Computed values

Compound; Symmetry; System; Functional; Unit-cell edge length a [Å]; Unit-cell edge length c [Å]; Average distance from the dopant site to its 3 nearest neighbors [Å]; Relative change in mean atomic volume [%]
LiNbO3-type ZnGeO3; R3c; Ag substituting for Zn, 1 in 14; DFT-r2SCAN; 5.033; 13.07; 2.140; 0.802